Simulation summary

crystal & symmetry & functional & remark & formation energy referenced to the Pm phases of InGaSTe and InAlSTe [meV/atom] \\
\hline
Al1 Ga1 In2 S2 Te2 & Pm, no. 6 & DFT-HSE06 & doubtful: it includes the strain energy of another functional's geometry & 26.95 \\